Simulation summary

## ThI2Br2 (Imma)
HSE results
calculated VBM–CBM gap: 3.4 eV

## LiNbN2 (Pnma)
r2SCAN+rVV10 results
calculated VBM–CBM gap: 1.3 eV